We ran r2SCAN+rVV10 on trigonal ZnHfCl₆ in No. 163 and found that its energy above the convex hull is 0.0 meV/atom, its cohesive energy is 3.92 eV/atom, its density ρ is 3.86 g/cm3 and its spin-orbit-corrected formation energy per atom is -1.888 eV/atom.